Calculated properties

r²SCAN gives Ca2YZrAs4 (P2/m) an optical dielectric constant (real part, 633 nm) of 3.8 and an imaginary relative permittivity (2nk) at 633 nm of 10. r²SCAN gives orthorhombic cupric molybdate (Cmcm, #63) a minimum molybdenum–oxygen bond distance d_min of 1.71 Å and a minimum copper–oxygen bond distance d_min of 1.98 Å. r²SCAN gives tetragonal MgAg2Sb (P4/mmm, #123) an imaginary part of the interband dielectric function at 0.5 eV of 1.6, an imaginary part of the interband dielectric function at 0.75 eV of 4.7, an imaginary part of the interband dielectric function at 1 eV of 7.9, an imaginary part of the interband dielectric function at 1.25 eV of 13, an imaginary part of the interband dielectric function at 1.5 eV of 16 and an imaginary part of the interband dielectric function at 2 eV of 28. r²SCAN gives monoclinic Ca3Mg2Pd4 (C2/m, #12) an EFG tensor eigenvalue Vzz for Mg of 2.21 ×10²¹ V/m², a Mg quadrupolar asymmetry parameter ηQ of 0.57, a magnitude of the Mg quadrupole coupling constant of 10.7 MHz and a highest-frequency Mg NQR line of 3.03 MHz. r²SCAN predicts that orthorhombic Pd4SbTe (Cmc21, #36) has a worst-axis ρ0λ of 57.2 ×10⁻¹⁶ Ω m². r²SCAN predicts that hexagonal CaZnGa (P63/mmc, #194) has a bare conduction-electron plasma energy Ep of 5.64 eV, a minimum unscreened plasma energy over polarizations of 4.52 eV, a position of the lowest plasmon resonance of 12.36 eV, a −ε1/ε2 at 633 nm of 0.43, an αs (opaque sample) of 36 % and a light transmittance τv of a 10 nm layer of 31 %. r²SCAN predicts that CuGaCr4Se8 (F-43m) has an incompressibility of 79 GPa. r²SCAN predicts that rhombohedral Sr3MoO6 (R-3, #148) has a m* of holes parallel to the (001) plane of 5.4 mₑ and an effective hole mass along the crystallographic c axis of 7.4 mₑ. r²SCAN predicts that MnFeAs (Pnma) has a local magnetic moment on As of -0.01 μ_B. r²SCAN gives CoFeAlS4 (P4122) an EFG tensor eigenvalue Vzz for Co of 1.63 ×10²¹ V/m², a Co quadrupolar asymmetry parameter ηQ of 0.88, a magnitude of the Co quadrupole coupling constant of 16.5 MHz, a highest-frequency Co NQR line of 3.25 MHz, an EFG tensor eigenvalue Vzz for Fe of 13.1 ×10²¹ V/m² and a Fe quadrupolar asymmetry parameter ηQ of 0.49. r²SCAN predicts that monoclinic La3RhZn (C2/m, #12) has a density of states at the Fermi energy of 0.71 per eV per atom. r²SCAN predicts that monoclinic Hf2Fe2Si2C (C2/m, #12) has an absolute value of the spin moment μS at the Fe site (SOC included) of 0.52 μ_B. HSE06 gives Fr2Pu2O7 (C2/m) a computed smallest direct band-gap energy Eg,dir of 2.32 eV. r²SCAN shifted to the HSE06 gap gives trigonal BaSnPoO6 (P312, #149) a long-wavelength limit of the optical refractive index n∞ of 1.90, an electronic part of the relative permittivity (εel) of 3.63, a n(589 nm) of 1.96, a double refraction at long wavelengths of 0.052, an optical birefringence at 589 nm of 0.061 and an Abbe coefficient of 19. r²SCAN predicts that tetragonal AgAu5 (P4/mmm, #123) has a bare conduction-electron plasma energy Ep of 8.70 eV, a minimum unscreened plasma energy over polarizations of 8.02 eV, a −ε1/ε2 at 633 nm of 8.3, an αs (opaque sample) of 19 %, a light transmittance τv of a 10 nm layer of 64 % and a spectral width of the hyperbolic regime of 0.00 eV. r²SCAN predicts that rhombohedral Tl2MgMnO6 (R3, #146) has an electron effective mass in the ab plane of 0.35 mₑ and an electron effective mass along c of 0.44 mₑ. r²SCAN predicts that Mg4RhPdSi2 (P-6m2) has an imaginary part of the interband dielectric function at 3 eV of 12 and an imaginary part of the interband dielectric function at 5 eV of 7.0. r²SCAN+rVV10 gives trigonal K2Pt(SH)6 (P-3, #147) a mean atomic volume of 18.4 Å^3/atom. r²SCAN gives cubic HfNiPdZn (F-43m, #216) a 5d-projected electron count per Hf site in the occupied bands of 3.2, a Hf 5d-band center vs. EF (occupied states) of -2.91 eV, a 3d-projected electron count per Ni site in the occupied bands of 8.9, a Ni 3d-band center vs. EF (occupied states) of -1.96 eV, a 4d-projected electron count per Pd site in the occupied bands of 9.2 and a Pd 4d-band center vs. EF (occupied states) of -4.04 eV. HSE06 predicts that monoclinic CrNb2O6 (C2/c, #15) has a computed band-gap energy of 2.76 eV. HSE06 gives CoSbSe (Pmn21) a computed band-gap energy of 0.26 eV. r²SCAN predicts that monoclinic Ca3Ir2Si4 (C2/m, #12) has a 5d-projected electron count per Ir site in the occupied bands of 8.2, an Ir 5d-band center vs. EF (occupied states) of -3.44 eV, a 3p-projected electron count per Si site in the occupied bands of 3.2 and a Si 3p-band center vs. EF (occupied states) of -3.31 eV. r²SCAN gives tetragonal Sc4GeS3 (I4/mmm, #139) an EFG tensor eigenvalue Vzz for Ge of -1.59 ×10²¹ V/m², a Ge quadrupolar asymmetry parameter ηQ of 0.00, a magnitude of the Ge quadrupole coupling constant of 7.55 MHz and a highest-frequency Ge NQR line of 1.26 MHz. r²SCAN+rVV10 predicts that monoclinic LiPbAuSe2 (P2/c, #13) has a mean atoms-in-molecules (AIM) basin volume for Li of 3.9 Å^3, a mean atoms-in-molecules (AIM) basin volume for Pb of 25.8 Å^3, a mean atoms-in-molecules (AIM) basin volume for Au of 29.3 Å^3 and a mean atoms-in-molecules (AIM) basin volume for Se of 31.5 Å^3.